First-principles data

(11-20)-oriented La2PdAgGe2 surface (P-6m2), 8.8 Å thick film
functional: HISS
density of states within about 0.2 eV of the Fermi energy: 0.627 states/eV per atom

dimagnesium silicide (Mg2Si) (P4/nmm), (100) surface, 10.3 Å thick film
functional: WC
density of states within about 0.2 eV of the Fermi energy: 0.325 states/eV per atom

(100)-oriented Ba6Mg5Ag surface (Cmmm), 9.0 Å thick film
functional: AM05
density of states within about 0.2 eV of the Fermi energy: 0.960 states/eV per atom

IrRhNi2Al4, thin (11-20)-oriented layer, roughly 8 Å in thickness, a {110} face of the cubic parent, outermost aluminum substituted with silver
functional: PBEsol
density of states within about 0.2 eV of the Fermi energy: 0.654 states/eV per atom

Zr2AsN, (110) film, about 8 Å thick ({100} on the underlying cubic axes)
functional: r²SCAN
density of states within about 0.2 eV of the Fermi energy: 0.481 states/eV per atom

(0001)-oriented WCuAl surface (P3112), 10.6 Å thick film
functional: optB88-vdW
density of states within about 0.2 eV of the Fermi energy: 0.697 states/eV per atom

Sc3RhCu2, thin (10-10)-oriented layer, roughly 8 Å in thickness, a {211} face of the cubic parent, outermost copper substituted with gold
functional: HSE06
density of states within about 0.2 eV of the Fermi energy: 0.562 states/eV per atom

FeCo3Pt (P21/m)
functional: r²SCAN
density of states within about 0.2 eV of the Fermi energy: 0.740 states/eV per atom
spin polarization around the Fermi energy: -58.30 %
largest single-site spin moment (m_max): 3.050 μ_B

Sr2Rh3Sb4 (Fmmm)
functional: r²SCAN+SOC
density of states within about 0.2 eV of the Fermi energy: 0.582 states/eV per atom

(110)-oriented Hf5Rh4Zn surface (P4/mmm), 9.3 Å thick film
functional: HSE06
density of states within about 0.2 eV of the Fermi energy: 0.428 states/eV per atom

Cu3Si2 (R-3m), (10-11) surface, 6.9 Å film
functional: HSE06
density of states within about 0.2 eV of the Fermi energy: 0.302 states/eV per atom

InSn (Pmmn), (001) surface, 13.4 Å film
functional: PBEsol
density of states within about 0.2 eV of the Fermi energy: 0.407 states/eV per atom